Calculated properties

P2S2I4 (C2/m)
functional: optB86b-vdW
net moment: 0.00 μB/atom

BiAs2Te3I3 (P31m)
functional: r2SCAN+rVV10
volume: 34.6 Å³/atom

chalcopyrite CuBS2
functional: HSE06, on the structure from r2SCAN, of the electrons alone, at long wavelengths
refractive index in HSE06: 2.624
birefringence in HSE06: 0.038

Mn2MoCl6 (Pnnm)
functional: r2SCAN+U
largest atomic moment: 4.45 μB
magnetisation: 0.32 T
lead of parallel spins over the best other order: -27 meV per magnetic atom